DFT results

r²SCAN run on tetragonal scandium diboride (ScB2) (I4_1/amd, No. 141), spin-unpolarized finished: energy of formation = -0.78 eV per atom [experimental value: ScB2 (P6/mmm): formation enthalpy -63.3 kcal/mol (298 K)]
r²SCAN run on tetragonal Ga3MnTi4 (I4/mcm, No. 140), spin-unpolarized finished: energy of formation = -0.35 eV per atom